compound  space group  system  functional  formation enthalpy [eV per atom]  measured
Cu2GaAlSe4 (copper gallium aluminum selenide)  I-4, no. 82  -  r²SCAN  -0.66  -
cubic spinel zinc gallate  -  -  r²SCAN  -2.01  -
Ca4N2S  Cmcm  -  r2SCAN+rVV10  -1.42  -
barium phosphide (Ba3P2)  Pnma, no. 62  no spin  r2SCAN+rVV10  -1.24  Ba3P2 (phase not stated): formation enthalpy = -118 kcal/mol (298 K)
FeCoB2 (iron cobalt boride)  Pmc21, no. 26  -  r²SCAN  -0.23  -
Zr2MoIn intermetallic  Fm-3m, no. 225  -  r²SCAN  -0.19  -
silica (SiO2)  I-42d, no. 122  -  r²SCAN  -3.02  SiO2 (α-quartz): formation enthalpy = -3.146 eV/atom (298 K, assessed for consistency with phase equilibria)
Ca4As2S  I-42d, no. 122  -  r2SCAN+rVV10  -1.69  -
chalcopyrite zinc germanium arsenide  -  -  r²SCAN  -0.23  formation enthalpy = -73.2 kJ/mol, or -0.19 eV/atom
Y2Ga7 intermetallic  P-3m1, no. 164  -  r²SCAN  -0.49  -
BaSnS3  Pnma  -  r2SCAN+rVV10  -1.37  -
Ti6Ge2C  P-3m1, no. 164  -  r²SCAN  -0.47  -
Y3BiO7 (yttrium bismuth oxide)  Cmcm, no. 63  -  r²SCAN  -2.99  -
Zr3Co intermetallic  Cmcm, no. 63  -  r²SCAN  -0.14  -
Nb2AlC MAX phase  -  -  r²SCAN  -0.60  -
La3MgBi5 intermetallic  P63/mcm, no. 193  -  r2SCAN+rVV10  -0.90  -
Co3Si (cobalt silicide)  Fm-3m, no. 225  -  r²SCAN  -0.24  -
calcite calcium carbonate  R-3c, no. 167  -  r2SCAN+rVV10  -2.47  formation enthalpy = -1207 kJ/mol (trigonal)
MgBe2Te3 (magnesium beryllium telluride)  Cc, no. 9  -  r²SCAN  -0.62  -
Sc2CrC3  Pbam  -  r²SCAN  -0.48  -
CrB-type tantalum monoboride  -  -  r²SCAN  -0.88  -
HfTaN3 (hafnium tantalum nitride)  Pnma, no. 62  -  r²SCAN  -1.49  -
Cr2B  Fddd  -  r²SCAN  -0.22  -
Ba3La4O9 (barium lanthanum oxide)  R3, no. 146  -  r²SCAN  -3.29  -